First-principles data

When KAgCdSeS (P-1) is calculated with HSE06 (remark: doubtful: it includes the strain energy of another functional's geometry), the energy of mixing from KAgCdSe2 and KAgCdS2 in the P2/c structure is 0.097 meV/atom.